First-principles data

According to ωB97M-V/SMD//B3LYP-D4 with no outer waters, [Cu(HS)(H₂O)] dissolved in water (linear, singlet; ligand, in any protonation state: sulfide) has a net atomic charge of copper from intrinsic atomic orbitals of 0.62 e, an IAO charge on the HS ligand of -0.72 e, an IAO fragment charge of coordinated H2O of 0.10 e and an IAO charge on the most positive H of 0.444 e.

At the DFT (PBEsol) level, KRh₂P₂ (I4/mmm, no. 139) (r2SCAN-optimized geometry) shows an average carrier speed at the Fermi level of 5.77 ×10⁵ m/s.

At the r2SCAN + one-dimensional multiphonon theory with HSE06 coupling level, N_O in monoclinic hafnium oxide (P2₁/c, no. 14) (3-fold Hf-coordinated O site, mean distance 2.08 Å, total magnetic moment 1 μB for q = +2 and 0 μB for q = +1, metastable configuration for q = +1) (remark: it has rearranged away from the named sites; one charge is never the lowest (negative U); other routes probably dominate; such values missed their lab check badly, and real capture can be far faster) shows a σ_n (direct multiphonon, 300 K, q = +2) of 5.6e-24 cm².

At the HSE06 ΔSCF on r2SCAN geometries level, an In atom (neighbours O at 2.00, 2.02, 2.13, 2.22, 2.55 and 2.57 Å; nearest metal Ga at 3.17 Å) in amorphous In-Ga oxide (In:Ga = 1:5) (defect-free, quenched sample 2) (remark: not checked against measurements; a learned potential made the glass) shows an In 3d core-level binding energy shift relative to the In average in the defect-free film of 0.07 eV.

At the transition-state theory on HSE06-D3(BJ)//r2SCAN+rVV10 level, the reaction N-H* + Hf(NMe2)4 → N-Hf(NMe2)3* + HNMe2 (Hf(NMe2)4 = tetrakis(dimethylamido)hafnium) at a full inhibitor layer of butanoic acid (bound by nPrCOOH + NH2* → C4H7O2* + NH3; 4.3 per nm²) on amorphous Si3N4 with 4.3 NH2 and 4.3 NH per nm² (1.16 nm² cell, gas at 10 Pa) (remark: not checked against measurements; from a constrained structure, not a true saddle; its edge-sharing tetrahedra may be unusually reactive; one patch of a glass that a learned potential made; the slab has a lower form; with estimated vibrations) shows a log10 k_fwd (k_fwd in s⁻¹, adsorbed reactant) at 250 °C of -41.0.

At the a collision-limit estimate on r2SCAN-D4//PBE0-D3(BJ) level, the gas-phase reaction ReO3(OH) → ReO3 + OH (remark: not checked against measurements) shows an upper bound on log10(k∞/s⁻¹) at 200 °C of -31.9, an upper bound on log10(k∞/s⁻¹) at 300 °C of -23.2 and an upper bound on log10(k∞/s⁻¹) at 400 °C of -17.2.

According to ωB97M-V//ωB97X-D3(BJ), the gas-phase dissociation Si(GeH3)Cl3⁺ → SiCl3⁺ + GeH3 (remark: not checked against measurements) has a D(0 K) of 1.33 eV.

At the r2SCAN meta-GGA level, the Σ11 (332)[1-10] symmetric tilt grain boundary in diamond-cubic C (remark: not checked against measurements) shows a γ_GB of 2.370 J/m² and a GB excess volume per unit area of 0.15 Å.

At the HSE06 on r2SCAN geometries level, an O atom (bonded to 2 In and 1 Ga; to 3 In and 1 Ga without the defect; 3.33 Å from the defect) at an O vacancy holding one H (charge -1; as H on metal; the missing O was bonded to 3 In and 1 Ga; nearest metals Ga at 1.9 Å, In at 2.6 Å, In at 2.7 Å, In at 3.1 Å and Ga at 3.2 Å) in a-InGaZnO₄ at a low density of 5.53 g/cm³ (remark: such values missed their lab check; a learned potential made the glass; metals trap two of the electrons, and in HSE06 such forms are almost never as stable as charge +1; includes a lasting rearrangement of the glass) shows a ¹⁷O quadrupole coupling constant (C_Q) of 5.49 MHz.

At the r2SCAN meta-GGA level, one F atom replacing one O atom in amorphous In-Ga-Zn oxide (In:Ga:Zn atomic ratio 2:2:1) (original O-site coordination: 1 Ga + 2 In at 1.86, 2.09 and 2.23 Å, respectively) (remark: a learned potential made the glass; not checked against measurements; one site in one model; in a larger cell the conduction band may take its electrons) shows an E_CBM - E(+/−) of -0.92 eV.

At the rev-vdW-DF2 level, the reaction CHCCHCHC* → CCHCHC* + CH* on Mo/Si-terminated tetragonal MoSi2(110) (remark: this method missed its lab check) shows an activation energy from the adsorbed reactant of 1.33 eV.

At the r2SCAN + Boltzmann transport with a constant relaxation time level, Lu₂Pt (Pnma, no. 62) (relaxed using the r2SCAN functional, b the shortest axis and c the longest) (remark: this method missed its lab check on Hall coefficients for a constant mean free path; a component's sign depends on the scattering that is assumed; so anisotropic that a polycrystal's value can lie far from the mean) shows a low-field Hall coefficient R_0 for H ∥ a at T = 295 K of -2.54 ×10⁻¹⁰ m³/C, a normal Hall coefficient at 295 K (low field along b, negative for n-type conduction) of 3.26 ×10⁻¹⁰ m³/C, a 295 K low-field ordinary Hall coefficient (B along c, electrons negative, holes positive) of -0.644 ×10⁻¹⁰ m³/C and an ordinary Hall coefficient R_0 in the weak-field limit at 295 K, averaged over directions (negative for electron-like carriers) of 0.026 ×10⁻¹⁰ m³/C.

At the TASK on r2SCAN geometries level, R3m InGaZnO₄ with 11.1% of the Zn atoms replaced by Hf (1.4×10²¹ cm⁻³) (crystal with separate Ga and Zn layers, neutral dopants in a periodic supercell, undoped r2SCAN lattice parameters, without SOC) (remark: the same calculation in HSE06 missed its lab check) shows a computed band-gap change ΔE_g for jellium electron doping of the pure host to the same carrier concentration of -0.064 eV, a shift of the absorption edge to higher energy in the dopant-free host with the same number of extra electrons in jellium of 1.755 eV, a m*_opt (undoped host + jellium, same electron concentration) of 0.624 m0 and an unscreened ω_p of the jellium-compensated pristine host at equal electron concentration of 2.45 eV.

According to HSE06 hybrid DFT, the Fᵢ-N_O associate in α-quartz silica (charge -1, spin 1/2, about C1 symmetry, nucleus: Si with 3 O at 1.62 to 1.63 Å and 1 N at 1.69 Å, 1.69 Å from the atom with the most spin) (remark: the isotropic part lacks core polarization) has a ²⁹Si isotropic hyperfine coupling constant of 31.4 MHz and a ²⁹Si anisotropic hyperfine parameter b (with A∥ = a + 2b) of -2.99 MHz.

At the optB86b-vdW on r2SCAN geometries level, W_V in divanadium nitride (P3̄1m, no. 162) (chemical potentials bounded by the elemental phases or spontaneous vacancy formation, competing compounds not considered) (remark: not checked against measurements) shows a defect formation energy of dissolved W, V-rich chemical potentials, bulk W reference of 1.27 eV and a defect formation energy of dissolved W, N-rich chemical potentials, bulk W reference of -0.37 eV.

At the rev-vdW-DF2 level, P_Se in free-standing puckered monolayer SnSe shows a stable charge state at midgap Fermi level of -1 e.

At the DFT (PBEsol) level, an individual Ni atom on the (100) surface of Cu (remark: the same calculation in r2SCAN+rVV10 missed its lab check on barriers) shows an activation energy for adatom hopping along the easiest direction of 0.863 eV and an exchange-mechanism migration barrier of the adatom at the surface of 0.785 eV.

At the LC-ωPBE-D3(BJ)/SMD//B3LYP-D4 level, Ge–Si bond scission in aqueous Ge(SiH₃)(OH)₂-SiH₃, a molecular model of SiGe, by H2O with the aid of HF (microsolvated by 3 additional H2O, c(etchant) = 1 mol/L, direct path without an adduct) (remark: this method missed its lab check) shows a Gibbs energy change ΔG for forming the prereaction complex from the separated reactants at 25 °C of 21.1 kJ mol⁻¹, a transition-state free energy relative to infinitely separated reactants at 25 °C (Ge–O bond forms as Ge–Si bond breaks, with H transfer) of 172.7 kJ mol⁻¹ and a free energy of the product complex with respect to the isolated reactants at 25 °C of -0.5 kJ mol⁻¹.

According to r2SCAN+rVV10, the reaction C6H6N* + H2O → aniline + OH* at a full inhibitor layer of aniline (bound by aniline + OH* → C6H6N* + H2O; 3.9 per nm²) on amorphous Ta₂O₅ with 4.7 OH/nm² (surface cell area 1.27 nm²) (remark: one patch of a glass that a learned potential made; the slab has a lower form) has a Bader charge of the reacting Ta atom at the transition state of 3.02 e, a Bader charge of the reacting N atom at the transition state of -1.32 e, a Bader charge of the reacting C atom at the transition state of 0.37 e, a Bader charge of the reacting O atom at the transition state of -1.26 e and a Bader charge of the reacting H atom at the transition state of 0.59 e.

According to HSE06+rVV10 on r2SCAN+rVV10 geometries, one Au atom on free-standing monolayer 1H-MoTe2 with one Mo vacancy (where it lands, in a periodic sheet of 62 atoms) has a highest occupied level relative to vacuum on the atom side of -5.01 eV and a lowest unoccupied eigenvalue aligned to the electrostatic vacuum potential on the atom's side of -4.26 eV.

According to HSE06 hybrid DFT, the Σ5 (430)/(100)[001] asymmetric tilt grain boundary in rock-salt MgO (remark: not checked against measurements) has a γ_GB of 1.694 J/m².

According to LAK, Nb₃Te (Pm3̄n, no. 223) (r2SCAN-optimized geometry) has an average carrier speed at the Fermi level of 5.58 ×10⁵ m/s.

According to r2SCAN meta-GGA, a Ga atom (bonded to 4 O; 3.10 Å from the defect) at interstitial H (charge -1; as a hydroxyl; nearest metals Zn at 2.5 Å, In at 2.6 Å, Ga at 2.6 Å, Zn at 2.6 Å and Zn at 2.7 Å) in amorphous mixed oxide of indium, gallium and zinc in the atomic proportions 2:1:2 (remark: such values missed their lab check; a learned potential made the glass; it may ionize in a larger cell; metals trap two of the electrons, and in HSE06 such forms are almost never as stable as charge +1; the sign means little, as η is near 1) has a ⁷¹Ga QCC (C_Q) of -13.6 MHz and an electric field gradient asymmetry parameter of 0.90.

According to ωB97M-V//PBE0-D3(BJ), the gas-phase reaction [V(SH)4]2 → 2 V(SH)4 (remark: not checked against measurements; a ground state's spin is unsure) has a ΔH_diss at 298 K of 77.8 kJ mol⁻¹, a reaction free energy at 298 K and 1 bar of 14 kJ mol⁻¹, a reaction free energy at 500 K and 1 bar of -29 kJ mol⁻¹ and a reaction free energy at 700 K and 1 bar of -72 kJ mol⁻¹.

At the B3LYP-D4/C-PCM level, the second intermediate in the aqueous cleavage of the Si-O bond of Si(OH)2F-OSiH3 (a cluster model of SiO2) by acid hydrolysis with H3O⁺ (4 further explicit waters, etchant at 1 mol/L, associative path; at this point: adduct) shows a Si–O distance to the leaving group of 1.662 Å.

At the RPBE level, Ni diffusion along the Σ7 (321)[-111] symmetric tilt grain boundary in bcc W (remark: the same calculation in r2SCAN missed its lab check) shows a nickel interstitial or interstitialcy migration barrier in the [1̄11] direction of 0.40 eV and a nickel interstitial or interstitialcy migration barrier in the [14̄5] direction of 3.66 eV.

At the r2SCAN+rVV10 level, a single Sn atom on unsupported graphene with a 5-7-7-5 Stone-Wales defect (where the atom settles on the sheet) (remark: this method missed its lab check) shows a distance of the atom from the monolayer mid-plane of 2.36 Å.

At the harmonic transition-state theory on optB88-vdW//rev-vdW-DF2 level, the reaction Ir(MeCp)(chd)* + O* → Ir(cyclo[C(CH2)CHCHCHCH])(chd)* + OH* on Ir(111) (chd: 1,3-cyclohexadiene) (remark: the same calculation in rev-vdW-DF2 missed its lab check on barriers) shows a common logarithm of the rate constant of the forward reaction in s⁻¹ per site, at 200 °C and unit coverages of 2.2, a common logarithm of the rate constant of the forward reaction in s⁻¹ per site, at 300 °C and unit coverages of 4.1, a common logarithm of the rate constant of the forward reaction in s⁻¹ per site, at 400 °C and unit coverages of 5.3 and a log10 of the reverse reaction rate per site in s⁻¹ at unit coverages and 300 °C of -15.3.

At the LAK on r2SCAN geometries level, a Zn atom (neighbours O at 1.93, 1.97 and 2.03 Å; nearest metal Ga at 2.77 Å; 1.91 Å from the defect) at an O vacancy (charge +1; the missing O was bonded to 2 Ga and 2 Zn; nearest metals Ga at 1.9 Å, Zn at 1.9 Å, Zn at 2.5 Å, Zn at 3.0 Å and Ga at 3.1 Å) in a-Ga-Zn-O (cation ratio Ga:Zn = 1:1) (remark: a learned potential made the glass; this form is never the stable one in HSE06) shows a local s spin magnetization inside the PAW sphere of 0.028 electrons, a p-orbital spin population in the atom's PAW sphere of 0.026 electrons and a d component of the site-projected spin magnetisation (PAW sphere) of 0.008 electrons.

According to PBEsol with a finer k-mesh on r2SCAN+rVV10 geometries, a shorted FeCAP made of (001)-oriented Pca21 Hf₀.₅Zr₀.₅O₂ and W(110) electrodes (8 cation planes thick, ordered alloy, bcc W strained to fit the film, abrupt single-domain model, polarization counted from cubic fluorite, with W in place of all the outermost cations and 1 O added for each outermost cation at its top interface, at the top electrode) (remark: the same calculation in r2SCAN+rVV10 missed its lab check; includes any change in the interface's bonding) has a change in the interfacial barrier E_C − E_F on ferroelectric switching (P away from minus toward the electrode) of 0.85 eV.

According to ωB97M-V/SMD//B3LYP-D4, the second transition state in the aqueous cleavage of the Si-O bond of Si(OH)2-O in the ring Si(OH)2O(SiH2O)4 (a cluster model of SiO2) by HF (3 further explicit waters, etchant at 1 mol/L, associative path; at this point: Si-O breaks and H transfer) has a Si-O Wiberg bond order (bond to the leaving group) of 0.40, a central Si atomic charge (IAO) of 1.91 e and an IAO partial charge of the leaving oxygen atom of -0.92 e.

At the r2SCAN+rVV10 level, Hf₀.₅Zr₀.₅O₂ (polar orthorhombic, Pca2_1) co-doped with Al on 12.5% and Ti on 6.25% of cation sites, with charge-compensating vacancies on 3.12% of the O sublattice (cell relaxed to zero stress, single Hf₁₃Zr₁₃Al₄Ti₂O₆₂ SQS, all units switched together via the tetragonal structure) (remark: not checked against measurements; a more distorted form of the stress-free polar phase is lower; the tetragonal structure is distorted; the reversed state isn't stable) shows a barrier to the t-phase of 22.5 meV per formula unit.